The band of the bend of OH bonded to Si (mixed with the motion of the slab's own bonds; Si-O stretch of OH bonded to Si; 2 modes per cell) at the reacting site before the step O-H* + SiH2I2 → O-SiH2I* + HI on α-cristobalite SiO2(101) slab bearing 4.9 single silanols (≡Si-OH) per square nanometer of surface (1.6 nm² per periodic cell) was studied in r²SCAN+rVV10, where its share of the assigned vibration in the band equals 54 %.